Computed values

Formula, Space group, Theory, "E_g,dir − E_g (G0W0 on r2SCAN) [eV]"
orthorhombic NaTaO3, Pnma, G0W0 from r²SCAN, 0.00